r2SCAN meta-GGA gives AgNbZr (P4/nmm, tetragonal) a per-atom electron population of the occupied Zr(4d) states of 3.1, a DOS-weighted average of E − EF over occupied Zr 4d states of -1.71 eV, a per-atom electron population of the occupied Nb(4d) states of 4.3, a DOS-weighted average of E − EF over occupied Nb 4d states of -1.57 eV, a per-atom electron population of the occupied Ag(4d) states of 9.7 and a DOS-weighted average of E − EF over occupied Ag 4d states of -5.35 eV. r2SCAN meta-GGA gives Co4FeV3 (Amm2, orthorhombic) a per-atom electron population of the occupied V(3d) states of 4.0, a DOS-weighted average of E − EF over occupied V 3d states of -2.35 eV, a per-atom electron population of the occupied Fe(3d) states of 6.8, a DOS-weighted average of E − EF over occupied Fe 3d states of -2.46 eV, a per-atom electron population of the occupied Co(3d) states of 7.8 and a DOS-weighted average of E − EF over occupied Co 3d states of -2.74 eV. r2SCAN+U predicts that MnO2 (P42/m) has a per-atom electron population of the occupied Mn(3d) states of 4.8, a normalized first moment of the occupied Mn 3d projected density of states about the VBM of -3.94 eV, a per-atom electron population of the occupied O(2p) states of 4.9 and a normalized first moment of the occupied O 2p projected density of states about the VBM of -2.96 eV. r2SCAN meta-GGA predicts that InNbPd14 (P4/mmm, tetragonal) has a per-atom electron population of the occupied In(5p) states of 2.0 and a DOS-weighted average of E − EF over occupied In 5p states of -3.87 eV. r2SCAN meta-GGA gives BaBe2N2 (I4/mcm, tetragonal) a per-atom electron population of the occupied Ba(5p) states of 5.9, a normalized first moment of the occupied Ba 5p projected density of states about the VBM of -11.89 eV, a per-atom electron population of the occupied N(2p) states of 4.4 and a normalized first moment of the occupied N 2p projected density of states about the VBM of -1.95 eV. r2SCAN meta-GGA gives AgH2Rb (I-42d, tetragonal) a per-atom electron population of the occupied Rb(4p) states of 6.0, a normalized first moment of the occupied Rb 4p projected density of states about the VBM of -11.84 eV, a per-atom electron population of the occupied Ag(4d) states of 9.9, a normalized first moment of the occupied Ag 4d projected density of states about the VBM of -3.78 eV, a per-atom electron population of the occupied H(1s) states of 1.5 and a normalized first moment of the occupied H 1s projected density of states about the VBM of -3.36 eV. r2SCAN meta-GGA predicts that Al2CoFe2PtTi2 (P-4m2, tetragonal) has a per-atom electron population of the occupied Pt(5d) states of 8.9, a DOS-weighted average of E − EF over occupied Pt 5d states of -4.67 eV, a per-atom electron population of the occupied Al(3p) states of 2.6 and a DOS-weighted average of E − EF over occupied Al 3p states of -3.47 eV. r2SCAN meta-GGA predicts that Ni4Cu3Ga2 (P-3m1) has a per-atom electron population of the occupied Ga(4p) states of 2.7 and a DOS-weighted average of E − EF over occupied Ga 4p states of -4.24 eV.